DFT results

Task: estimate the r²SCAN result for Sr3HfTi2O9 in P4/mmm.
Answer: lattice constant a 3.994 Å, lattice constant c 11.89 Å, density 5.961 g/cm³ and mean distance to the nearest neighbour 2.128 Å

Task: estimate the GGA-PBEsol result for GaSb$_{3}$SeTe$_{5}$ in Imm2 (uniaxial strain ε = -1% along [010]).
Answer: lattice constant a 4.286 Å, lattice constant b 6.066 Å, lattice constant c 21.95 Å, density 6.703 g/cm³, mean distance to the nearest neighbour 3.000 Å and shortest distance from Ga to its first shell of neighbours 2.975 Å